## HCOOH* → HCO* + OH* step on acac-precovered Mo(110) (2.3 acac nm⁻²), 1.75 nm² cell, acac: acetylacetonate
harmonic transition-state theory on r2SCAN+rVV10//rev-vdW-DF2 results
remark: the same calculation in rev-vdW-DF2 missed its lab check on clean surfaces' barriers; the layer has a lower arrangement that the search missed
log10 of the forward rate constant in s⁻¹ (200 °C): 6.7
log10 of the forward rate constant in s⁻¹ (300 °C): 7.8
log10 of the forward rate constant in s⁻¹ (400 °C): 8.6

## the reaction NH2NH* → NH2N* + H* on Rh(100)
harmonic transition-state theory on RPBE//rev-vdW-DF2 results
log10 of the forward rate constant in s⁻¹ (200 °C): 6.2
log10 of the forward rate constant in s⁻¹ (300 °C): 7.7
log10 of the forward rate constant in s⁻¹ (400 °C): 8.7
log10 of the backward rate constant in s⁻¹ (300 °C, per site at unit coverages): 4.2

## reaction Hf(HN(CH3)2)(N(CH3)2)Cp(NH)* → Hf(N(CH3)2)Cp(NH)* + HN(CH3)2* on Hf/N-terminated HfN(100)
harmonic transition-state theory on RPBE//rev-vdW-DF2 results
log10 of the forward rate constant in s⁻¹ (200 °C): 13.0
log10 of the forward rate constant in s⁻¹ (300 °C): 13.1
log10 of the forward rate constant in s⁻¹ (400 °C): 13.1
log10 of the backward rate constant in s⁻¹ (300 °C, per site at unit coverages): 0.3

## the reaction C2H6* → C2H5* + H* on Al/Ru-terminated RuAl(110)
harmonic transition-state theory on RPBE//rev-vdW-DF2 results
remark: the reactant is unbound in this method, so this means little
log10 of the forward rate constant in s⁻¹ (200 °C): 6.2
log10 of the forward rate constant in s⁻¹ (300 °C): 7.3
log10 of the forward rate constant in s⁻¹ (400 °C): 8.2

## bond scission of adsorbed CH₂NCHCH that gives CHCHN* and CH₂* on the Al-terminated (101̄1) surface of Ni₂Al₃
harmonic transition-state theory on RPBE//rev-vdW-DF2 results
log10 of the forward rate constant in s⁻¹ (200 °C): 0.9
log10 of the forward rate constant in s⁻¹ (300 °C): 3.2
log10 of the forward rate constant in s⁻¹ (400 °C): 4.8
log10 of the backward rate constant in s⁻¹ (300 °C, per site at unit coverages): -4.8

## reaction IrCp(CO)2* + O* → IrCp(CO)* + CO2* on Ir(111) precovered with 7.4 O per nm², 1.61 nm² cell
harmonic transition-state theory on RPBE//rev-vdW-DF2 results
remark: the barrier may be far too high, as the path may not begin at the reactant's lowest pose; may be too fast, as any rise to the separated fragments isn't counted
log10 of the forward rate constant in s⁻¹ (200 °C, per site at unit coverages): 0.5
log10 of the forward rate constant in s⁻¹ (300 °C, per site at unit coverages): 2.7
log10 of the forward rate constant in s⁻¹ (400 °C, per site at unit coverages): 4.2

## adsorbed SiH₃N(CH₃)₂ splitting into adsorbed N(CH₃)₂ and adsorbed SiH₃ on the Si-terminated (111) facet of CoSi₂, precovered with 3.6 CO nm⁻², 1.12 nm² cell
harmonic transition-state theory on RPBE//rev-vdW-DF2 results
remark: a lower path may have been missed; may be too fast, as any rise to the separated fragments isn't counted; the reactant is unbound in this method, so this means little
log10 of the forward rate constant in s⁻¹ (200 °C): 4.0
log10 of the forward rate constant in s⁻¹ (300 °C): 5.4
log10 of the forward rate constant in s⁻¹ (400 °C): 6.4

## bond scission of adsorbed CH₃C(CH₃)NCH that gives CH₃C(CH₃)N* and CH* on the Al-terminated (100) surface of NiAl
harmonic transition-state theory on optB88-vdW//rev-vdW-DF2 results
remark: the same calculation in rev-vdW-DF2 missed its lab check on barriers; a structure isn't fully relaxed
log10 of the forward rate constant in s⁻¹ (200 °C): 5.8
log10 of the forward rate constant in s⁻¹ (300 °C): 7.2
log10 of the forward rate constant in s⁻¹ (400 °C): 8.2
log10 of the backward rate constant in s⁻¹ (300 °C, per site at unit coverages): -4.0

## reaction CH₃CH(CH₃)OH* → CH₃C(CH₃)OH* + H* on Ru(0001) precovered with 1.3 DMPD per nm², 1.59 nm² cell, dmpd: 2,4-dimethylpentadienyl
harmonic transition-state theory on optB88-vdW//rev-vdW-DF2 results
remark: the same calculation in rev-vdW-DF2 missed its lab check on clean surfaces' barriers; may be too fast, as any rise to the separated fragments isn't counted
log10 of the forward rate constant in s⁻¹ (200 °C): 3.7
log10 of the forward rate constant in s⁻¹ (300 °C): 5.2
log10 of the forward rate constant in s⁻¹ (400 °C): 6.3

## the reaction SiH2* → SiH* + H* on Si-terminated tetragonal MoSi2(112)
harmonic transition-state theory on r2SCAN+rVV10//rev-vdW-DF2 results
remark: the same calculation in rev-vdW-DF2 missed its lab check on barriers
log10 of the forward rate constant in s⁻¹ (200 °C): 6.1
log10 of the forward rate constant in s⁻¹ (300 °C): 7.3
log10 of the forward rate constant in s⁻¹ (400 °C): 8.1

## splitting of surface-bound SiClI₂ into surface-bound SiI₂ and one chlorine adatom on the nickel/silicon-terminated (010) face of NiSi (b the shortest axis, c the longest)
harmonic transition-state theory on optB88-vdW//rev-vdW-DF2 results
remark: the same calculation in rev-vdW-DF2 missed its lab check on barriers
log10 of the forward rate constant in s⁻¹ (200 °C): 8.7
log10 of the forward rate constant in s⁻¹ (300 °C): 9.4
log10 of the forward rate constant in s⁻¹ (400 °C): 9.9
log10 of the backward rate constant in s⁻¹ (300 °C, per site at unit coverages): 2.7

## reaction Cu(acac)2* → Cu(CH3C(O)CHC(CH2)O)(acac)* + H* on Al-terminated θ-CuAl2(001) precovered with 16.4 H per nm², 1.83 nm² cell, acac: acetylacetonate
harmonic transition-state theory on rev-vdW-DF2 results
remark: this method missed its lab check on clean surfaces' barriers; the surface itself rearranges; the layer rearranges into a higher form than its reference, and a lower one may exist; the barrier may be too high, as the path starts above the reactants' lowest state; may include a further rebuilding of the surface; may be too fast, as any rise to the separated fragments isn't counted
log10 of the forward rate constant in s⁻¹ (200 °C): -5.6
log10 of the forward rate constant in s⁻¹ (300 °C): -2.5
log10 of the forward rate constant in s⁻¹ (400 °C): -0.3